When Si in the Σ = 5 (310) symmetric tilt boundary of fcc Cu, tilt axis [001] (substitutional at Cu site, 1.24 solute atoms/nm²) is calculated with LAK + Landauer transport (remark: the same calculation in r2SCAN missed its lab check on pure metals' clean boundaries; may not be converged), the solute-induced increase in specific grain boundary resistance is 0.043 fΩ m², the resistance–area product (RA) is 0.200 fΩ m², the average probability of electron reflection is 18.6 % and the Landauer conductance per unit cross-sectional area is 0.9300 ×10¹⁵ S/m². When N at the grain boundary of a Σ3 (110) twist bicrystal of bcc Mo (interstitial segregant, 4.75 atoms/nm² of boundary) is calculated with r2SCAN + Landauer transport (remark: this method missed its lab check on pure metals' clean boundaries; may not be converged), the solute-induced increase in specific grain boundary resistance is 0.18 fΩ m², the resistance–area product (RA) is 0.940 fΩ m², the average probability of electron reflection is 52.1 % and the Landauer conductance per unit cross-sectional area is 0.5544 ×10¹⁵ S/m². When Sc at the (10-11)[1-210] symmetric tilt grain boundary in hcp Ru (substituting for Ru, 2.53 solute atoms per nm²) is calculated with r2SCAN + Landauer transport (remark: this method missed its lab check on pure metals' clean boundaries; may not be converged), the solute-induced increase in specific grain boundary resistance is 0.212 fΩ m², the resistance–area product (RA) is 0.496 fΩ m², the average probability of electron reflection is 44.6 % and the Landauer conductance per unit cross-sectional area is 0.8997 ×10¹⁵ S/m².